DFT results

gaseous BH2(SiH3), name: (silyl)borane by ωB97X-D3(BJ) → distance between the central B atom and a coordinating H atom 1.196 Å, B–Si distance 2.014 Å, bond angle ∠(H–B–H) 117 °, H-B-Si bond angle 121 °
gaseous BHBr2 by PBE0-D3(BJ) → B-H bond length (central atom to ligand) 1.185 Å, B-Br bond length (central atom to ligand) 1.888 Å, q(B) of the central atom, IAO -0.07 e, q(B) of the central atom from Bader analysis 1.79 e